formula	symmetry	system	theory	remark	result
adsorbate-free Rh(111)	-	O atom (bonded to H and C, and to Rh of the surface) of intact adsorbed iPrOH, θ = 1.01 nm⁻²	PBEsol ΔSCF on r2SCAN+rVV10 geometries	-	O 1s XPS peak position on a Fermi-referenced binding-energy scale calibrated with one measured line 532.59 eV
dimerized Ge(100)-(2×1) slab with one Ge–OH and one Ge–H bond per dimer (all Ge–OH on the same side of the row)	-	band of the skeletal bend at Ge bonded to three Ge and O (mixed with the Hf-O stretch of OH bonded to Ge and Hf; antisymmetric Hf-Cl stretch of Cl bonded to Hf; one mode per cell) at the reacting site after the step O-H* + HfCl4 → O-HfCl3* + HCl, cell area 1.3 nm²	rev-vdW-DF2	the product may have lower forms	harmonic vibrational frequency 362 1/cm
tetragonal (P42/nmc) HfO2 with Si on 3.12% of the cation sites and uncompensated vacancies on 1.56% of the O sites	-	stress-free, one quasi-random Hf31SiO63 cell	GGA-PBEsol	the same calculation in r2SCAN+rVV10 missed its lab check	energy referenced to the polar Pca21 structure 39.5 meV per formula unit
free pair of neutral bromine and lead atoms	-	collision: head-on, energy: CM frame, electronic state: lowest found	scalar-relativistic ωB97M-V	not checked against measurements	closest-approach distance at 300 eV 0.964 angstrom; closest-approach distance at 1000 eV 0.715 angstrom; closest-approach distance at 3000 eV 0.520 angstrom
Rh(CH3C(O)CHC(CH2)O)(acac)2 adsorbed on Si-terminated MnP-type RhSi(011) (axes b < a < c)	-	acac: acetylacetonate	RPBE//rev-vdW-DF2	the same calculation in rev-vdW-DF2 missed its lab check	formation energy w.r.t. Rh(s) + CH4(g) + H2O(g) + H2(g) 19.33 eV
CH3CH2C* → CH3CHC* + H* on Al/Sc-terminated Al3Sc(111)	-	-	r2SCAN+rVV10//rev-vdW-DF2	not checked against measurements	reaction energy relative to isolated adsorbed species, without coadsorbate interactions -0.36 eV
perovskite CaTiO3 with 1 Y for Ca and 1 Al for Ti in 8 formula units	-	one quasi-random cell, stress-free, space group P1, pseudocubic axes a ≤ b ≤ c	LDA	the same calculation in r2SCAN+rVV10 missed its lab check; the cell is polar, so this may be a frozen ferroelectric's response	soft-mode frequency along the a axis 94 1/cm; b-axis soft-mode frequency 94 1/cm; ω_soft (E ∥ c) 137 1/cm; ratio of the soft-mode dielectric strength to the ionic permittivity along a 0.11; soft-mode fraction of the ionic dielectric tensor component ε_ion,bb 0.13; fraction of the c-axis ionic permittivity due to the soft mode 0.36
Cu interstitial in hydrogenated amorphous silicon carbonitride (a-SiCN:H, 21 at.% H)	-	ensemble mean over amorphous models, lowest-energy site in each	r²SCAN	not checked against measurements; the glass is a bond-switching model; the guest binds to a flaw of the glass in some cells; an electronic state is unsure; inside a band	charge-state transition level (+1/+2) referenced to the VBM -0.50 eV
conversion of adsorbed WO2Cl2 and adsorbed hydrogen into adsorbed WO2Cl and adsorbed HCl on W(110)	-	-	rev-vdW-DF2	this method missed its lab check; a pose with a barely broken bond is lower; probably too high; no saddle, and the path may rise further	top of the proposed energy profile, referenced to the individually adsorbed reactants 2.07 eV
α-cristobalite SiO2(101) with 4.9 single silanols per nm²	-	C atom (in C4H8O; bonded to 2 H and 2 C; one of 2 alike) of reacted butanal (turned into C4H9O2 (with OH from the slab, on Si)), coverage 0.61 per nm²	r2SCAN+rVV10	other products may be lower	bond distance R(C–H) 1.09 angstrom; internuclear distance of the carbon-carbon bond 1.52 angstrom; vertical position with respect to the top non-H surface atom prior to adsorption 1.7 angstrom
the reaction 1/2 [RuF5]2(g) + 5/8 Si2H6(g) → Ru(s) + 5/4 SiF4(g) + 15/8 H2(g)	-	-	r2SCAN+rVV10//rev-vdW-DF2	this method missed its lab check, putting depositions too far uphill	ΔE_elec of reaction -9.96 eV; free energy change of the reaction at 200 °C, 1 bar of each gas -11.05 eV; free energy change of the reaction at 300 °C, 1 bar of each gas -11.26 eV; free energy change of the reaction at 400 °C, 1 bar of each gas -11.47 eV
GaN(0001), with three F for every four top Ga atoms	-	etch step *GaF + HF(g) → *GaF-F + H (on 1 N) (HF splitting its H-F bond), four-coordinate nitrogen site, initial bond distances to gallium 1.95, 1.95, 1.95 and 1.97 Å, 1.05 nm² cell	HSE06-D3(BJ)//r2SCAN+rVV10	not checked against measurements; a higher saddle may lie on the way; a lower path may exist; the polar slab has an unscreened field; the saddle covers only a later part of the step	intrinsic barrier from the adsorbed state 1.39 eV; ETS relative to the separated reactants 0.36 eV
clean molybdenum (110) surface	-	tricarbonyl(1,3-cyclohexadiene)ruthenium adsorbed, 1.12 nm² supercell	rev-vdW-DF2//r2SCAN+rVV10	this method missed its lab check on desorption	adsorption energy for molecular (undissociated) adsorption, negative if favorable -5.09 eV
model Ru native oxide: disordered RuO2 overlayer on Ru(0001), 3.8 OH per nm²	-	inhibitor layer of aniline (bound by aniline + OH* → C6H6N* + H2O), surface cell area 1.57 nm², 0.6 molecules nm⁻²	r2SCAN+rVV10	one patch of a glass that a learned potential made; sensitive to the site	average nitrogen–ruthenium distance for the bonds that attach the adsorbate to the surface 2.08 angstrom; mean Bader charge of the largest adsorbed fragment of a molecule -0.18 e; change in the cell's dipole moment from the uninhibited surface (positive if its positive end points outward) 0.31 e Å
monoclinic HfO2	P21/c, monoclinic	Au_{Hf} defect, net spin moment: 1 μB for charge +2, 0 μB for charge +1	DD-r2SCAN	such values missed their lab check	vertical emission energy for radiative electron capture at charge state +2 4.58 eV
clean (100) surface of MgO	-	Cl atom (bonded to Al) of intact adsorbed AlCl3, θ = 0.71 nm⁻²	PBEsol ΔSCF on r2SCAN+rVV10 geometries	its lab check passed, but had no case like this	Cl 2p3/2 binding energy (referenced to the vacuum level of the adsorbate-free surface, calibrated to one measured line) 203.79 eV
decomposition of adsorbed SiCl3N(C(CH3)(NCH3))(CH3) to adsorbed SiCl2N(C(CH3)(NCH3))(CH3) and adsorbed Cl over the Ni/Si-terminated (111) surface of NiSi	-	-	RPBE//rev-vdW-DF2	a lower, chelated state may have been missed; the reactant is unbound in this method, so this means little	intrinsic activation energy of the surface step, from the adsorbed reactant 0.69 eV
InGaZnO4 (amorphous)	-	O atom (neighbours Zn at 1.95 Å (which has 6 O), Ga at 1.95 Å (6 O), Zn at 2.00 Å (5 O), In at 2.17 Å (7 O)), quenched, defect-free, sample ID 7	r²SCAN	not checked against measurements; a learned potential made the glass	O 1s XPS binding energy shift (initial-state approximation) referenced to the mean of all O sites in the defect-free film -0.78 eV
an O vacancy with added NH near the interface of amorphous Al2O3 on bixbyite In2O3(001)	-	0.0 Å into the bixbyite In2O3 from interface 1	HISS	one site in one model; not checked against measurements	passivation reaction energy (negative if exothermic) exchanging atoms with N2 molecules and H2 molecules (Fermi level at mid-gap of bixbyite In2O3) 0.11 eV; passivation reaction energy (negative if exothermic) from NH3, releasing H2 (Fermi level at mid-gap of bixbyite In2O3) 1.34 eV
silicon (100) surface (2×1) whose dimers each carry one hydrogen atom and one OH group, with all the groups on the same side of the row	-	surface Si atom (bonded to O and 2 Si, and to F of the adsorbate; 1.5 Å below the adsorbate-free surface's top heavy atom) beside reacted XeF2 (split into Xe (with no bond to the surface) and 2 × F (on Si)), θ = 0.85 nm⁻²	r2SCAN ΔSCF on r2SCAN+rVV10 geometries	its lab check passed, but had no case like this; other products may be lower	Si 2p3/2 binding energy (referenced to the vacuum level of the adsorbate-free surface, calibrated to one measured line) 105.65 eV; Si 2p3/2 core-level shift with respect to the substrate line 2.08 eV; Si 2p3/2 core-level shift excluding final-state screening, relative to the same line of the substrate 1.26 eV; final-state contribution to the Si 2p3/2 core-level shift relative to the substrate peak 0.82 eV
[Zn(C4H5O6)(H2O)4]+ in aqueous media	-	octahedral, singlet, ligand bound by 1 alcohol OH and 1 carboxyl O, protonated at alcohol O, carboxyl O and coordinated alcohol O; ligand, in any protonation state: L-tartrate	ωB97M-V/SMD//B3LYP-D4 with 12 explicit outer waters	-	net intrinsic atomic orbital charge of the outer-sphere water molecules 0.36 e
an isolated pair of neutral N and I atoms	-	lowest electronic state found, relative to the separate atoms	scalar-relativistic r2SCAN	not checked against measurements	interaction energy ΔE_int at 1.8 Å -1.904 eV; interaction energy ΔE_int at 2 Å -2.214 eV
amorphous In-Ga-Zn-O (In:Ga:Zn = 10:1:1)	-	O atom (bonded to 4 In; 3.28 Å from the defect) at interstitial H (charge +1; as a hydroxyl; nearest metals In at 2.5 Å, In at 2.7 Å, Ga at 2.7 Å, In at 2.8 Å and In at 2.9 Å)	r²SCAN	such values missed their lab check; a learned potential made the glass; includes a lasting rearrangement of the glass; the sign means little, as η is near 1	¹⁷O quadrupole coupling C_Q (eQV_zz/h) -1.66 MHz; electric-field-gradient (EFG) asymmetry η 1
gaseous GeMeBr	-	name: bromo(methyl)germanium	ωB97M-V without VV10//ωB97X-D3(BJ)	not checked against measurements	average static electronic dipole polarizability 10.4 Å^3
wet-etch step in which aqueous HF2⁻ breaks the Si-Ge bond of the SiGe cluster model Si(SiH3)2(OH)-GeH3	-	1 M etchant, 3 more waters treated explicitly, associative channel	r2SCAN-D4/SMD//B3LYP-D4	this method missed its lab check; the change with temperature is unreliable; rough, as its top isn't a saddle; ωB97M-V's barriers for Ge and SiGe are far above those from measured etch rates	lg(k/s⁻¹) per bond from Eyring theory at 80 °C and c(etchant) = 1 mol/L 2.8
charge-compensated Sb-doped Hf0.5Zr0.5O2, space group Pbcn (No. 60), 6.25% cation-site doping, 1.56% of O sites vacant	-	stress-free, Hf15Zr15Sb2O63 SQS supercell, one configuration	r2SCAN+rVV10	-	average volume per cation 36.74 Å^3
non-polar orthorhombic (Pbcn) HfO2 with Ge on 25% of the cation sites	-	stress-free, one quasi-random Hf24Ge8O64 cell	GGA-PBEsol	not checked against measurements; the monoclinic phase is strongly distorted	energy relative to the monoclinic phase 23.2 meV per formula unit
crystalline GaAs (F-43m) containing 6.25 Zn_Ga impurities per hundred Ga sites (1.4×10²¹ cm⁻³)	-	without spin-orbit coupling, periodic arrangement of neutral dopant atoms, undoped bulk r2SCAN cell dimensions	HSE06 on r2SCAN geometries	this method missed its lab check	optical band gap widening 0.618 eV; m*_opt (holes) 0.428 m₀; Drude plasma frequency 2.10 eV
a-Al2O3 slab with 7.2 surface OH per nm²	-	MoCl5 adsorbed on a full inhibitor layer of methanethiol (bound by MeSH + OH* → CH3S* + H2O; 4.5 per nm²), 1.11 nm² supercell	transition-state theory on rev-vdW-DF2//r2SCAN+rVV10	not checked against measurements; one patch of a glass that a learned potential made; the slab has a lower form; with estimated vibrations	Arrhenius desorption activation energy of the intact molecule at 400 °C 1.32 eV; common logarithm of k_des in s⁻¹ for the molecularly adsorbed species leaving intact at 250 °C 6.7; common logarithm of k_des in s⁻¹ for the molecularly adsorbed species leaving intact at 400 °C 9.6; common logarithm of k_des in s⁻¹ for the molecularly adsorbed species leaving intact at 550 °C 11.4
the gas-phase reaction Si(CH3)3(OC(CF3)(CHC(CF3)(O))) → Si(CH3)3(OH) + CF3CCC(CF3)O	-	-	r2SCAN-D4//PBE0-D3(BJ)	the same calculation in ωB97M-V missed its lab check on main-group barriers	activation enthalpy of an individual reaction step at 298 K 302.4 kJ/mol
clean platinum (111) surface	-	tetrakis(ethylmethylamido)hafnium adsorbed, 1.07 nm² supercell	transition-state theory on rev-vdW-DF2//r2SCAN+rVV10	this method missed its lab check on desorption; crowded by its periodic images; its electronic state is in doubt	Arrhenius desorption activation energy of the intact molecule at 250 °C 3.33 eV; common logarithm of k_des in s⁻¹ for the molecularly adsorbed species leaving intact at 150 °C -16.0; common logarithm of k_des in s⁻¹ for the molecularly adsorbed species leaving intact at 250 °C -8.4; common logarithm of k_des in s⁻¹ for the molecularly adsorbed species leaving intact at 350 °C -3.2; common logarithm of k_des in s⁻¹ for the molecularly adsorbed species leaving intact at 450 °C 0.5
free pair of neutral tin and bismuth atoms	-	state: lowest found, ratio: interaction energy / unscreened nuclear repulsion energy	scalar-relativistic r2SCAN	not checked against measurements; lacks spin-orbit coupling, which matters here	screening function at an interatomic distance of 2 Å 0.000103; screening function at an interatomic distance of 2.2 Å -1.19e-05; screening function at an interatomic distance of 2.4 Å -6.52e-05